Relaxed structures from a DFT study of gaseous Pt(OH)(acac); name: (acetylacetonato)(hydroxo)platinum

They can include metastable forms and fragments. An ion may have rearranged or come apart. Learned potentials proposed many of the starting structures.

The neutral form of Pt(OH)(acac) (5 C, 8 H, 3 O and 1 Pt atoms, singlet), relaxed in ωB97X-D3(BJ):
17
pbc="F F F"
Pt 0.352 -0.72 2.265
O -0.194 -0.612 4.1
H -0.993 -1.129 4.264
C 2.019 -1.145 -1.683
C 1.1 -0.676 -0.584
O 1.364 -1.131 0.568
C 0.04 0.207 -0.879
C -0.86 0.707 0.059
C -1.951 1.657 -0.36
O -0.887 0.45 1.319
H 1.739 -0.737 -2.663
H 3.049 -0.843 -1.441
H 2 -2.244 -1.722
H -0.083 0.526 -1.913
H -2.928 1.233 -0.082
H -1.93 1.855 -1.439
H -1.835 2.604 0.19

The cation of Pt(OH)(acac) (5 C, 8 H, 3 O and 1 Pt atoms, charge +1, doublet), relaxed in ωB97X-D3(BJ):
17
pbc="F F F"
Pt 0.407 -0.91 2.171
O -0.353 -0.776 3.856
H -1.131 -0.198 3.959
C 2.052 -1.118 -1.706
C 1.126 -0.708 -0.609
O 1.395 -1.232 0.547
C 0.062 0.175 -0.834
C -0.853 0.621 0.12
C -1.955 1.572 -0.234
O -0.875 0.296 1.381
H 1.783 -0.661 -2.665
H 3.079 -0.83 -1.431
H 2.035 -2.216 -1.797
H -0.066 0.551 -1.848
H -2.924 1.122 0.033
H -1.943 1.818 -1.302
H -1.841 2.493 0.358

The anion of Pt(OH)(acac) (5 C, 8 H, 3 O and 1 Pt atoms, charge -1, doublet), relaxed in ωB97X-D3(BJ):
17
pbc="F F F"
Pt 0.47 -0.848 2.43
O -0.079 -0.753 4.34
H -0.895 -1.263 4.404
C 1.979 -1.14 -1.681
C 1.073 -0.676 -0.548
O 1.37 -1.159 0.579
C 0.028 0.217 -0.859
C -0.908 0.76 0.062
C -1.961 1.721 -0.484
O -0.968 0.536 1.291
H 1.699 -0.709 -2.653
H 3.018 -0.861 -1.446
H 1.939 -2.239 -1.746
H -0.066 0.523 -1.903
H -2.961 1.323 -0.254
H -1.874 1.883 -1.569
H -1.864 2.687 0.036
